Relaxed structures from a DFT study of an adlayer of CH3CH(CH2)CH3 on Al/Cu-terminated θ-CuAl2(101)

They can include metastable forms and reference structures, such as a clean host or a free molecule. Learned potentials proposed many of the starting structures, and made any amorphous part.

A slab (Al48C12Cu24H27), relaxed in rev-vdW-DF2 with the first 30 atoms held:
111
Lattice="12.0884 0 0 -3.0221 11.6434 0 0 0 25" pbc="T T F"
Al 3.979 2.763 6
Al 10.023 2.763 6
Al 0.957 6.644 6
Al 7.001 6.644 6
Al -2.065 10.525 6
Al 3.979 10.525 6
Cu 0 1.254 6.348
Cu 6.044 1.254 6.348
Cu 3.022 5.135 6.348
Cu 9.066 5.135 6.348
Cu 0 9.016 6.348
Cu 6.044 9.016 6.348
Al 0.957 3.626 6.696
Al 7.001 3.626 6.696
Al 3.979 7.507 6.696
Al 10.023 7.507 6.696
Al 0.957 11.388 6.696
Al 7.001 11.388 6.696
Al 2.065 1.235 7.896
Al 8.11 1.235 7.896
Al -0.957 5.116 7.896
Al 5.088 5.116 7.896
Al 2.065 8.997 7.896
Al 8.11 8.997 7.896
Cu 3.022 3.607 8.244
Cu 9.066 3.607 8.244
Cu 0 7.488 8.244
Cu 6.044 7.488 8.244
Cu 3.022 11.369 8.244
Cu 9.066 11.369 8.244
Al 5.084 2.087 8.615
Al 11.081 2.073 8.583
Al 2.022 5.939 8.581
Al 8.079 5.957 8.581
Al -0.976 9.837 8.628
Al 5.064 9.837 8.617
Al 0.953 3.565 9.744
Al 3.988 7.418 9.701
Al 10.044 7.42 9.72
Al 7.02 11.357 9.732
Al 7.012 3.607 9.752
Al 0.975 11.358 9.76
Cu 2.98 2.053 10.115
Cu -0.034 5.904 10.142
Cu 6.008 5.921 10.129
Cu 8.993 2.062 10.172
Cu 2.968 9.801 10.18
Cu 9.021 9.799 10.186
Al 0.945 0.487 10.483
Al 6.948 0.499 10.495
Al 3.961 4.386 10.47
Al 10.002 4.373 10.507
Al 0.963 8.215 10.516
Al 7.033 8.205 10.495
Al 11.089 1.988 11.547
Al 5.049 9.719 11.561
Al -0.986 9.766 11.59
Al 4.951 2.013 11.685
Al 1.986 5.819 11.654
Al 8.023 5.812 11.669
Cu 9.057 0.382 11.947
Cu 3.071 8.088 11.935
Cu 2.976 0.442 11.981
Cu 0.007 4.27 12.031
Cu 5.997 4.304 11.995
Cu 9.133 8.083 11.96
Al 1.649 2.503 12.344
Al 7.583 2.509 12.319
Al 1.645 10.327 12.32
Al 7.676 10.254 12.315
Al -1.363 6.312 12.368
Al 4.651 6.319 12.366
H 8.854 0.883 14.028
H 9.87 3.382 13.956
C 8.317 1.861 14.089
H 3.252 10.894 14.145
H 6.028 8.467 14.246
C 8.377 9.972 14.185
C 2.379 10.211 14.188
H 9.056 9.098 14.265
H 9.033 10.856 14.323
H 2.792 9.21 14.42
H -0.271 9.429 14.569
H 7.442 1.645 14.731
C 9.251 2.903 14.744
H 7.729 4.479 14.729
H 0.917 11.589 14.98
H 10.857 1.499 15.211
C 6.544 8.57 15.216
H 6.602 10.715 15.177
H 7.225 7.707 15.321
C 7.323 9.883 15.299
C 1.401 10.642 15.293
C 8.441 4.007 15.425
C 0.304 9.596 15.496
C 10.223 2.241 15.724
H 9.102 4.795 15.819
H 0.742 8.628 15.793
H 5.781 8.501 16.008
H 10.888 2.986 16.189
H 7.861 3.595 16.268
H -0.408 9.903 16.279
H 5.939 0.045 16.472
H 9.674 1.722 16.527
C 2.152 10.907 16.604
C 7.982 10.034 16.676
H 8.707 9.22 16.843
H 8.523 10.989 16.756
H 2.661 9.992 16.949
H 1.464 11.234 17.4
H 7.235 9.994 17.484

A slab (Al48C12Cu24H27), relaxed in rev-vdW-DF2 with the first 30 atoms held:
111
Lattice="12.0884 0 0 -3.0221 11.6434 0 0 0 25" pbc="T T F"
Al 3.979 2.763 6
Al 10.023 2.763 6
Al 0.957 6.644 6
Al 7.001 6.644 6
Al -2.065 10.525 6
Al 3.979 10.525 6
Cu 0 1.254 6.348
Cu 6.044 1.254 6.348
Cu 3.022 5.135 6.348
Cu 9.066 5.135 6.348
Cu 0 9.016 6.348
Cu 6.044 9.016 6.348
Al 0.957 3.626 6.696
Al 7.001 3.626 6.696
Al 3.979 7.507 6.696
Al 10.023 7.507 6.696
Al 0.957 11.388 6.696
Al 7.001 11.388 6.696
Al 2.065 1.235 7.896
Al 8.11 1.235 7.896
Al -0.957 5.116 7.896
Al 5.088 5.116 7.896
Al 2.065 8.997 7.896
Al 8.11 8.997 7.896
Cu 3.022 3.607 8.244
Cu 9.066 3.607 8.244
Cu 0 7.488 8.244
Cu 6.044 7.488 8.244
Cu 3.022 11.369 8.244
Cu 9.066 11.369 8.244
Al 5.082 2.086 8.614
Al 11.079 2.072 8.58
Al 2.023 5.941 8.582
Al 8.072 5.952 8.574
Al -0.978 9.839 8.627
Al 5.063 9.839 8.616
Al 0.951 3.565 9.742
Al 7.009 3.608 9.747
Al 3.986 7.422 9.705
Al 10.043 7.415 9.7
Al 7.024 11.352 9.74
Al 0.975 11.357 9.761
Cu 2.979 2.053 10.117
Cu -0.031 5.903 10.141
Cu 6.004 5.924 10.129
Cu 8.992 2.062 10.167
Cu 2.962 9.804 10.189
Cu 9.013 9.804 10.192
Al 0.943 0.489 10.483
Al 6.945 0.499 10.498
Al 3.958 4.388 10.468
Al 10.01 4.365 10.498
Al 0.962 8.215 10.513
Al 7.031 8.204 10.497
Al 11.093 1.995 11.537
Al 5.052 9.721 11.547
Al 8.028 5.802 11.639
Al -0.999 9.759 11.58
Al 4.953 2.015 11.68
Al 1.986 5.819 11.655
Cu 9.063 0.38 11.929
Cu 3.07 8.09 11.945
Cu 9.134 8.074 11.927
Cu 2.975 0.439 11.979
Cu 0.006 4.273 12.032
Cu 5.996 4.303 11.989
Al 1.649 2.511 12.336
Al 7.586 2.508 12.312
Al 1.607 10.305 12.336
Al -1.372 6.308 12.353
Al 4.648 6.316 12.368
Al 7.663 10.22 12.362
H 8.959 0.982 14.017
H 9.777 3.526 14.005
C 8.331 1.901 14.09
H 6.907 7.669 14.164
H 3.027 9.149 14.201
C 2.361 10.035 14.194
H 9.338 9.761 14.292
C 8.302 10.146 14.292
H 3.037 10.907 14.306
H -0.174 8.784 14.387
H 5.487 9.803 14.566
H 8.381 11.22 14.552
H 7.473 1.597 14.721
H 7.535 4.487 14.667
H -0.113 11.369 14.699
C 9.157 3.014 14.772
H 8.465 7.48 15.002
H 1.089 7.783 15.138
C 7.449 7.895 15.102
H 10.834 1.736 15.347
C 0.494 8.701 15.264
C 8.24 4.064 15.402
C 7.478 9.401 15.354
C 1.387 9.937 15.379
C 6.058 9.95 15.499
C 0.555 11.206 15.563
H 4.216 0.455 15.657
H 6.057 11.026 15.727
C 10.125 2.441 15.811
H 8.824 4.894 15.828
H 6.937 7.359 15.916
H 7.643 3.615 16.214
H -0.143 8.579 16.154
H 10.712 3.241 16.289
H 5.513 9.43 16.303
H 7.993 9.561 16.324
H 2.005 9.812 16.292
H -0.075 11.138 16.464
H 9.575 1.902 16.6

A slab (Al48C12Cu24H27), relaxed in rev-vdW-DF2 with the first 30 atoms held:
111
Lattice="12.0884 0 0 -3.0221 11.6434 0 0 0 25" pbc="T T F"
Al 3.979 2.763 6
Al 10.023 2.763 6
Al 0.957 6.644 6
Al 7.001 6.644 6
Al -2.065 10.525 6
Al 3.979 10.525 6
Cu 0 1.254 6.348
Cu 6.044 1.254 6.348
Cu 3.022 5.135 6.348
Cu 9.066 5.135 6.348
Cu 0 9.016 6.348
Cu 6.044 9.016 6.348
Al 0.957 3.626 6.696
Al 7.001 3.626 6.696
Al 3.979 7.507 6.696
Al 10.023 7.507 6.696
Al 0.957 11.388 6.696
Al 7.001 11.388 6.696
Al 2.065 1.235 7.896
Al 8.11 1.235 7.896
Al -0.957 5.116 7.896
Al 5.088 5.116 7.896
Al 2.065 8.997 7.896
Al 8.11 8.997 7.896
Cu 3.022 3.607 8.244
Cu 9.066 3.607 8.244
Cu 0 7.488 8.244
Cu 6.044 7.488 8.244
Cu 3.022 11.369 8.244
Cu 9.066 11.369 8.244
Al 5.037 2.075 8.582
Al 11.13 2.088 8.613
Al 8.069 5.94 8.584
Al 2.038 5.958 8.581
Al -0.985 9.837 8.608
Al 5.065 9.839 8.623
Al 6.995 3.564 9.741
Al 4 7.421 9.726
Al 10.035 7.417 9.707
Al 0.97 11.356 9.726
Al 0.971 3.605 9.751
Al 7.02 11.358 9.757
Cu 9.028 2.055 10.115
Cu -0.032 5.918 10.127
Cu 6.011 5.902 10.141
Cu 2.953 2.06 10.174
Cu 2.969 9.803 10.186
Cu 9.007 9.801 10.186
Al 0.914 0.492 10.497
Al 6.985 0.492 10.484
Al 3.962 4.368 10.502
Al 10.011 4.389 10.472
Al 0.998 8.196 10.484
Al 7.011 8.209 10.515
Al -0.992 9.71 11.536
Al 5.047 1.986 11.556
Al 5.06 9.773 11.558
Al 11.009 2.014 11.669
Al 1.984 5.811 11.665
Al 8.034 5.814 11.655
Cu 9.117 8.084 11.943
Cu 3.028 0.379 11.951
Cu 9.025 0.445 11.976
Cu -0.037 4.304 11.997
Cu 6.053 4.269 12.03
Cu 3.104 8.091 11.968
Al 1.547 2.505 12.319
Al 7.695 2.511 12.333
Al 1.6 10.221 12.318
Al 7.661 10.312 12.327
Al -1.378 6.321 12.376
Al 4.673 6.293 12.367
H 2.797 0.843 14.016
H 3.855 3.307 14.008
C 2.265 1.823 14.084
H 3.119 8.97 14.084
C 2.18 9.562 14.146
H 8.983 9.062 14.199
C 8.428 10.022 14.175
H 9.207 10.808 14.241
H 0.701 7.987 14.273
H 5.737 9.16 14.473
H -0.513 10.157 14.607
H 9.213 0.062 14.701
H 1.381 1.6 14.714
H 1.728 4.464 14.715
H 2.481 10.475 14.701
C 3.2 2.84 14.774
C 1.136 8.757 14.943
H 6.867 7.995 15.202
H 4.745 1.386 15.294
C 6.416 8.993 15.328
C 2.396 3.961 15.435
C -0.005 9.644 15.44
C 7.484 10.087 15.387
H 10.64 0.616 15.608
C 6.852 11.469 15.555
C 4.121 2.151 15.785
H 2.599 7.353 15.753
H 3.063 4.723 15.867
H -0.763 9.055 15.979
C 1.802 8.023 16.111
H 0.378 10.419 16.125
H 1.767 3.559 16.246
H 5.802 8.98 16.242
H 4.795 2.876 16.267
H 8.104 9.895 16.286
H 6.244 11.518 16.471
H 3.53 1.654 16.572
H 1.073 7.415 16.67
H 2.255 8.744 16.812

A slab (Al48C16Cu24H36), relaxed in rev-vdW-DF2 with the first 30 atoms held:
124
Lattice="12.0884 0 0 -3.0221 11.6434 0 0 0 25" pbc="T T F"
Al 3.979 2.763 6
Al 10.023 2.763 6
Al 0.957 6.644 6
Al 7.001 6.644 6
Al -2.065 10.525 6
Al 3.979 10.525 6
Cu 0 1.254 6.348
Cu 6.044 1.254 6.348
Cu 3.022 5.135 6.348
Cu 9.066 5.135 6.348
Cu 0 9.016 6.348
Cu 6.044 9.016 6.348
Al 0.957 3.626 6.696
Al 7.001 3.626 6.696
Al 3.979 7.507 6.696
Al 10.023 7.507 6.696
Al 0.957 11.388 6.696
Al 7.001 11.388 6.696
Al 2.065 1.235 7.896
Al 8.11 1.235 7.896
Al -0.957 5.116 7.896
Al 5.088 5.116 7.896
Al 2.065 8.997 7.896
Al 8.11 8.997 7.896
Cu 3.022 3.607 8.244
Cu 9.066 3.607 8.244
Cu 0 7.488 8.244
Cu 6.044 7.488 8.244
Cu 3.022 11.369 8.244
Cu 9.066 11.369 8.244
Al 5.05 2.078 8.6
Al 11.094 2.078 8.601
Al 2.023 5.946 8.575
Al 8.067 5.946 8.575
Al -0.983 9.834 8.621
Al 5.061 9.834 8.621
Al 0.954 3.601 9.734
Al 6.998 3.601 9.734
Al 3.991 7.419 9.695
Al 10.036 7.419 9.695
Al 0.981 11.347 9.742
Al 7.025 11.347 9.742
Cu -0.046 5.917 10.122
Cu 5.999 5.917 10.122
Cu 2.942 2.062 10.166
Cu 8.987 2.061 10.167
Cu 2.956 9.796 10.191
Cu 9 9.796 10.191
Al 0.936 0.468 10.486
Al 6.981 0.468 10.486
Al 3.944 4.387 10.475
Al 9.989 4.387 10.475
Al 0.97 8.197 10.497
Al 7.014 8.197 10.497
Al 5.019 2.01 11.543
Al 11.063 2.01 11.544
Al -1.008 9.707 11.561
Al 5.035 9.706 11.562
Al 1.962 5.798 11.66
Al 8.007 5.798 11.66
Cu 3.023 0.373 11.933
Cu 9.068 0.373 11.934
Cu 3.068 8.064 11.924
Cu 9.112 8.064 11.925
Cu -0.044 4.298 11.985
Cu 6.001 4.298 11.985
Al 1.551 2.506 12.31
Al 7.595 2.506 12.31
Al -1.398 6.305 12.357
Al 4.645 6.305 12.356
Al 1.59 10.193 12.366
Al 7.633 10.192 12.366
H 2.935 1 14.02
H 8.976 1 14.021
H 3.67 3.595 13.967
H 9.717 3.594 13.964
C 2.294 1.909 14.092
C 8.338 1.911 14.093
H 0.572 7.775 14.147
H 6.589 7.782 14.142
H 9.286 9.529 14.254
H 3.245 9.56 14.26
C 8.305 10.037 14.28
C 2.258 10.055 14.283
H 2.459 11.113 14.545
H 8.522 11.092 14.545
H -0.551 10.086 14.648
H 1.447 1.598 14.732
H 7.49 1.603 14.733
H 5.498 10.105 14.654
C 3.11 3.044 14.753
C 9.157 3.045 14.751
H 1.424 4.443 14.751
H 7.473 4.447 14.75
H 2.122 7.374 14.924
H 8.134 7.357 14.914
C 1.167 7.904 15.071
C 7.188 7.899 15.064
H 4.854 1.813 15.22
H 10.899 1.81 15.216
C 2.182 4.044 15.445
C 8.232 4.047 15.444
C 1.387 9.388 15.36
C 7.428 9.38 15.358
C 0.054 10.105 15.572
C 6.105 10.113 15.576
C 4.155 2.497 15.73
C 10.202 2.496 15.727
H 8.802 4.898 15.849
H 2.75 4.895 15.852
H 0.62 7.409 15.889
H 6.635 7.409 15.882
H 0.199 11.159 15.852
H 6.266 11.164 15.858
H 4.748 3.313 16.174
H 10.799 3.311 16.168
H 1.649 3.558 16.28
H 7.699 3.563 16.28
H 7.996 9.436 16.31
H 1.952 9.456 16.314
H -0.536 9.618 16.365
H 5.511 9.633 16.369
H 3.671 1.94 16.549
H 9.718 1.942 16.548

A slab (Al48C16Cu24H36), relaxed in rev-vdW-DF2 with the first 30 atoms held:
124
Lattice="12.0884 0 0 -3.0221 11.6434 0 0 0 25" pbc="T T F"
Al 3.979 2.763 6
Al 10.023 2.763 6
Al 0.957 6.644 6
Al 7.001 6.644 6
Al -2.065 10.525 6
Al 3.979 10.525 6
Cu 0 1.254 6.348
Cu 6.044 1.254 6.348
Cu 3.022 5.135 6.348
Cu 9.066 5.135 6.348
Cu 0 9.016 6.348
Cu 6.044 9.016 6.348
Al 0.957 3.626 6.696
Al 7.001 3.626 6.696
Al 3.979 7.507 6.696
Al 10.023 7.507 6.696
Al 0.957 11.388 6.696
Al 7.001 11.388 6.696
Al 2.065 1.235 7.896
Al 8.11 1.235 7.896
Al -0.957 5.116 7.896
Al 5.088 5.116 7.896
Al 2.065 8.997 7.896
Al 8.11 8.997 7.896
Cu 3.022 3.607 8.244
Cu 9.066 3.607 8.244
Cu 0 7.488 8.244
Cu 6.044 7.488 8.244
Cu 3.022 11.369 8.244
Cu 9.066 11.369 8.244
Al 5.051 2.079 8.603
Al 11.095 2.08 8.602
Al 2.026 5.948 8.579
Al 8.069 5.948 8.579
Al -0.981 9.833 8.619
Al 5.062 9.832 8.623
Al 0.954 3.601 9.737
Al 6.997 3.602 9.737
Al 3.994 7.419 9.709
Al 10.038 7.419 9.706
Al 0.978 11.352 9.736
Al 7.022 11.352 9.733
Cu -0.043 5.914 10.123
Cu 6 5.914 10.122
Cu 2.942 2.062 10.17
Cu 8.986 2.062 10.169
Cu 2.963 9.79 10.181
Cu 9.007 9.789 10.177
Al 0.936 0.468 10.483
Al 6.979 0.467 10.485
Al 3.939 4.392 10.482
Al 9.983 4.391 10.481
Al 0.974 8.194 10.497
Al 7.015 8.195 10.499
Al 5.015 2.005 11.55
Al 11.061 2.005 11.549
Al -0.999 9.711 11.559
Al 5.044 9.712 11.569
Al 1.957 5.803 11.684
Al 7.998 5.803 11.684
Cu 3.016 0.376 11.948
Cu 9.061 0.376 11.944
Cu 3.071 8.068 11.946
Cu 9.112 8.067 11.941
Cu -0.043 4.295 11.991
Cu 5.999 4.295 11.99
Al 1.552 2.507 12.316
Al 7.593 2.505 12.315
Al 1.625 10.232 12.319
Al 7.675 10.24 12.314
Al -1.399 6.298 12.366
Al 4.652 6.303 12.371
H 2.805 0.861 14.023
H 8.878 0.913 14.037
H 3.797 3.373 14.003
H 9.786 3.467 13.969
C 2.258 1.833 14.09
C 8.307 1.87 14.097
H 0.044 8.362 14.194
C 2.304 9.994 14.206
C 8.401 10.03 14.184
H 6.072 8.501 14.308
H 3.031 9.162 14.29
H 9.096 9.171 14.273
H 9.039 10.933 14.289
H 2.899 10.918 14.363
H 1.377 1.6 14.718
H 7.435 1.627 14.733
C 3.174 2.872 14.774
C 9.201 2.946 14.756
H 1.636 4.433 14.77
H 7.601 4.442 14.781
H 4.781 1.469 15.236
H 10.87 1.607 15.184
C 0.529 8.48 15.178
H 0.471 10.627 15.17
H 6.632 10.773 15.186
H 1.254 7.654 15.288
C 6.6 8.629 15.269
C 1.233 9.833 15.297
C 7.364 9.953 15.316
H 7.292 7.776 15.379
C 2.344 3.954 15.468
C 8.345 4 15.463
C 10.218 2.321 15.715
C 4.143 2.203 15.755
H 2.99 4.742 15.887
H 8.971 4.816 15.859
H -0.248 8.359 15.95
H 5.85 8.566 16.073
H 4.801 2.946 16.234
H 10.861 3.091 16.17
H 1.755 3.519 16.293
H 7.798 3.548 16.308
H 3.591 1.67 16.546
H 9.707 1.773 16.524
C 1.852 9.996 16.69
C 8.041 10.139 16.679
H 8.57 11.103 16.733
H 2.335 10.979 16.801
H 2.618 9.221 16.86
H 8.781 9.339 16.851
H 1.09 9.898 17.48
H 7.307 10.105 17.5

A slab (Al48C16Cu24H36), relaxed in rev-vdW-DF2 with the first 30 atoms held:
124
Lattice="12.0884 0 0 -3.0221 11.6434 0 0 0 25" pbc="T T F"
Al 3.979 2.763 6
Al 10.023 2.763 6
Al 0.957 6.644 6
Al 7.001 6.644 6
Al -2.065 10.525 6
Al 3.979 10.525 6
Cu 0 1.254 6.348
Cu 6.044 1.254 6.348
Cu 3.022 5.135 6.348
Cu 9.066 5.135 6.348
Cu 0 9.016 6.348
Cu 6.044 9.016 6.348
Al 0.957 3.626 6.696
Al 7.001 3.626 6.696
Al 3.979 7.507 6.696
Al 10.023 7.507 6.696
Al 0.957 11.388 6.696
Al 7.001 11.388 6.696
Al 2.065 1.235 7.896
Al 8.11 1.235 7.896
Al -0.957 5.116 7.896
Al 5.088 5.116 7.896
Al 2.065 8.997 7.896
Al 8.11 8.997 7.896
Cu 3.022 3.607 8.244
Cu 9.066 3.607 8.244
Cu 0 7.488 8.244
Cu 6.044 7.488 8.244
Cu 3.022 11.369 8.244
Cu 9.066 11.369 8.244
Al 5.05 2.079 8.603
Al 11.095 2.078 8.6
Al 2.027 5.949 8.579
Al 8.066 5.946 8.575
Al -0.983 9.833 8.622
Al 5.064 9.834 8.622
Al 0.954 3.601 9.736
Al 6.996 3.602 9.735
Al 3.991 7.421 9.707
Al 10.039 7.416 9.694
Al 7.028 11.346 9.744
Al 0.977 11.352 9.735
Cu -0.041 5.913 10.12
Cu 5.997 5.918 10.124
Cu 2.942 2.063 10.171
Cu 8.984 2.062 10.165
Cu 2.96 9.791 10.181
Cu 9.003 9.794 10.189
Al 0.936 0.469 10.484
Al 6.974 0.469 10.486
Al 3.936 4.394 10.482
Al 9.992 4.386 10.476
Al 0.969 8.197 10.496
Al 7.015 8.196 10.501
Al 11.062 2.011 11.54
Al 5.013 2.009 11.552
Al -1.007 9.709 11.571
Al 5.04 9.708 11.562
Al 1.954 5.804 11.686
Al 8.009 5.796 11.657
Cu 3.014 0.376 11.946
Cu 9.063 0.372 11.928
Cu 3.064 8.069 11.945
Cu 9.114 8.063 11.921
Cu -0.043 4.297 11.99
Cu 5.999 4.298 11.987
Al 1.549 2.506 12.317
Al 7.595 2.505 12.311
Al 1.613 10.228 12.318
Al -1.39 6.31 12.354
Al 4.647 6.306 12.37
Al 7.65 10.201 12.366
H 2.829 0.894 14.028
H 8.967 0.99 14.025
H 3.752 3.437 13.992
H 9.715 3.577 14.003
C 2.259 1.852 14.095
C 8.326 1.9 14.096
H 6.891 7.683 14.184
H 0.025 8.385 14.238
C 2.299 9.997 14.202
H 3.014 9.155 14.287
H 9.326 9.784 14.298
C 8.287 10.16 14.299
H 2.91 10.912 14.346
H 5.474 9.828 14.592
H 8.354 11.237 14.55
H 1.385 1.602 14.725
H 7.471 1.586 14.725
H 7.458 4.44 14.74
C 3.153 2.918 14.77
C 9.135 3.029 14.775
H 1.567 4.429 14.784
H 8.453 7.494 15.014
C 7.438 7.909 15.118
H 4.807 1.563 15.21
C 0.523 8.513 15.215
H 0.483 10.66 15.177
H 10.865 1.794 15.277
H 1.243 7.683 15.327
C 1.239 9.861 15.306
C 8.198 4.034 15.45
C 7.47 9.417 15.369
C 2.298 3.974 15.473
C 6.052 9.968 15.523
C 4.152 2.277 15.737
C 10.153 2.473 15.775
H 6.055 11.044 15.756
H 2.926 4.782 15.883
H 8.763 4.88 15.871
H 6.929 7.375 15.936
H -0.244 8.407 15.998
H 4.794 3.039 16.209
H 10.735 3.284 16.242
H 1.735 3.521 16.306
H 7.644 3.549 16.271
H 5.51 9.447 16.328
H 7.991 9.576 16.335
H 3.625 1.727 16.535
H 9.647 1.907 16.575
C 1.878 10.039 16.689
H 2.378 11.015 16.776
H 2.635 9.256 16.864
H 1.125 9.967 17.49

A slab (Al48C16Cu24H36), relaxed in rev-vdW-DF2 with the first 30 atoms held:
124
Lattice="12.0884 0 0 -3.0221 11.6434 0 0 0 25" pbc="T T F"
Al 3.979 2.763 6
Al 10.023 2.763 6
Al 0.957 6.644 6
Al 7.001 6.644 6
Al -2.065 10.525 6
Al 3.979 10.525 6
Cu 0 1.254 6.348
Cu 6.044 1.254 6.348
Cu 3.022 5.135 6.348
Cu 9.066 5.135 6.348
Cu 0 9.016 6.348
Cu 6.044 9.016 6.348
Al 0.957 3.626 6.696
Al 7.001 3.626 6.696
Al 3.979 7.507 6.696
Al 10.023 7.507 6.696
Al 0.957 11.388 6.696
Al 7.001 11.388 6.696
Al 2.065 1.235 7.896
Al 8.11 1.235 7.896
Al -0.957 5.116 7.896
Al 5.088 5.116 7.896
Al 2.065 8.997 7.896
Al 8.11 8.997 7.896
Cu 3.022 3.607 8.244
Cu 9.066 3.607 8.244
Cu 0 7.488 8.244
Cu 6.044 7.488 8.244
Cu 3.022 11.369 8.244
Cu 9.066 11.369 8.244
Al 5.031 2.07 8.588
Al 11.126 2.084 8.611
Al 2.001 5.947 8.57
Al 8.084 5.945 8.605
Al -0.986 9.843 8.601
Al 5.054 9.837 8.616
Al 0.972 3.603 9.736
Al 6.996 3.555 9.747
Al 3.992 7.412 9.69
Al 10.034 7.468 9.688
Al 0.973 11.351 9.707
Al 7.006 11.356 9.745
Cu 9.014 2.041 10.112
Cu 6.002 5.896 10.13
Cu 2.945 2.053 10.177
Cu -0.074 5.932 10.175
Cu 2.962 9.803 10.186
Cu 8.995 9.813 10.172
Al 0.917 0.482 10.48
Al 6.976 0.489 10.481
Al 3.989 4.335 10.5
Al 9.996 4.359 10.467
Al 0.977 8.209 10.499
Al 6.985 8.23 10.493
Al 2.033 5.822 11.539
Al -1.007 9.697 11.546
Al 5.027 1.961 11.582
Al 11.006 1.958 11.648
Al 7.998 5.829 11.636
Al 5.047 9.772 11.569
Cu 3.022 0.342 11.916
Cu 3.116 8.076 11.918
Cu 9.066 8.115 11.916
Cu 9.011 0.436 11.981
Cu -0.012 4.248 11.963
Cu 6.048 4.258 12.032
Al 1.565 2.448 12.324
Al 7.663 2.473 12.343
Al -1.466 6.336 12.312
Al 1.621 10.229 12.343
Al 7.654 10.333 12.325
Al 4.686 6.298 12.361
H -0.1 4.719 13.991
H 2.54 0.771 14.127
C -0.918 5.477 14.073
H 8.956 8.974 14.149
C 8.449 9.962 14.147
C 2.165 1.819 14.16
H 4.058 2.874 14.16
H 9.41 4.222 14.172
H 3.236 9.415 14.213
C 2.184 9.752 14.23
H 9.273 10.702 14.208
H 1.127 7.867 14.256
H 2.281 4.617 14.37
H 5.702 9.316 14.498
H -0.587 9.689 14.521
H -0.437 6.29 14.652
H 8.684 6.572 14.676
H 9.41 0.164 14.771
H 1.238 1.76 14.765
H 2.192 10.703 14.799
C 3.217 2.698 14.862
C 10.012 4.843 14.868
C 1.319 8.704 14.958
H 6.739 8.034 15.169
C 2.653 4.065 15.25
C 6.384 9.064 15.33
C -0.031 9.283 15.383
C 7.543 10.061 15.388
H 11.169 3.116 15.533
C 9.088 5.909 15.459
C 7.035 11.487 15.607
H 10.892 0.56 15.673
H 3.422 4.69 15.73
H 4.253 1.024 15.809
H 3.008 7.645 15.849
H -0.668 8.52 15.86
C 10.543 3.913 15.963
H 1.812 3.955 15.957
H 8.235 5.449 15.981
C 3.792 1.983 16.09
H 0.111 10.105 16.105
H 9.634 6.538 16.183
C 2.065 8.12 16.163
H 5.793 9.082 16.259
H 8.168 9.792 16.264
H 9.718 3.434 16.514
H 6.447 11.561 16.535
H 4.56 2.598 16.585
H -0.931 4.476 16.686
H 1.457 7.36 16.68
H 2.996 1.773 16.824
H 2.308 8.914 16.889
